Simulation summary

When the reaction Si-O + H2 → Si-H + H-O of one molecule with one Si-O bond in amorphous phase of Al2SiO5 (at one 1.57 Å bond chosen for a low-energy saddle point, where the Si under attack has 4 O neighbours and the leaving O has 1 Si and 1 Al, its other bond lying at 121° to this one) is calculated with PBE0-D3(BJ) on r²SCAN+rVV10 geometries (remark: the same calculation in r2SCAN+rVV10 missed its lab check on reaction energies; a learned potential made the glass; the search is unsure in glasses with a metal; the attacked bond doesn't fully break), the reaction energy (from the free gas and the empty glass, negative if favourable) is 0.87 eV.

We ran optB88-vdW//rev-vdW-DF2 on Ni(CH2CHCH2)2(a) → Ni(CH2CHCH2)(CH2CHCH)(a) + H(a) on the Al-terminated (100) face of NiAl (remark: this method puts whole depositions too far uphill) and found that its reaction energy (each species adsorbed separately) is -0.82 eV.